With AM05, we obtain for GaIn2BAs4 [I-4] a directional harmonic mean hole mass ⟨1/m_h*⟩⁻¹ of 0.100 m₀.
With optB88-vdW, we obtain for ordered Sn0.8Si0.2Se2 [P-3m1] (remark: doubtful: the gap is so narrow that the bands may be inverted) a directional harmonic mean hole mass ⟨1/m_h*⟩⁻¹ of 0.736 m₀.
Calculations on ordered GaP0.2As0.8 [R3m] (+1% biaxial strain in the (0001) plane) with r2SCAN yield a directional harmonic mean hole mass ⟨1/m_h*⟩⁻¹ of 0.154 m₀, a strain energy per atom of 2.274 meV atom⁻¹ and an average of the two in-plane principal stresses (tension taken as positive) of 1.701 GPa.
Calculations on chalcopyrite zinc silicon arsenide with MS2 yield a directional harmonic mean hole mass ⟨1/m_h*⟩⁻¹ of 0.200 m₀.
With WC, we obtain for Sr2ScNbO6 [I4/m] (-1.5% uniaxial strain along [100]) (remark: doubtful) a directional harmonic mean hole mass ⟨1/m_h*⟩⁻¹ of 2.185 m₀.
Calculations on Pb2Mg2Se3Te [P3m1] with LDA yield a directional harmonic mean hole mass ⟨1/m_h*⟩⁻¹ of 0.959 m₀.
With PBEsol, we obtain for GeSi2O6 [C222] (-1.5% biaxial strain in the (001) plane, other dimensions held) (remark: doubtful) a directional harmonic mean hole mass ⟨1/m_h*⟩⁻¹ of 2.622 m₀.
With LDA, we obtain for Ga2B2N3As [Pmm2] a directional harmonic mean hole mass ⟨1/m_h*⟩⁻¹ of 1.066 m₀.
Calculations on InGa3Se2S2 [P3m1] (at 4 GPa) with PBE+D4 yield a directional harmonic mean hole mass ⟨1/m_h*⟩⁻¹ of 0.271 m₀.
Calculations on SnRbCsBr2Cl4 [I-4m2] with GLLB-SC (remark: doubtful) yield a directional harmonic mean hole mass ⟨1/m_h*⟩⁻¹ of 1.859 m₀.
Calculations on Ba3S2Se [P-6m2] with SCAN yield a directional harmonic mean hole mass ⟨1/m_h*⟩⁻¹ of 1.880 m₀, a polycrystalline shear modulus in the Voigt-Reuss-Hill approximation of 22.21 GPa, a VRH Young's modulus of 56.87 GPa, a C11 of 67.03 GPa and a C12 of 31.61 GPa.
With MS2, we obtain for Mg4HfTiSe8 [P2221] a directional harmonic mean hole mass ⟨1/m_h*⟩⁻¹ of 0.579 m₀.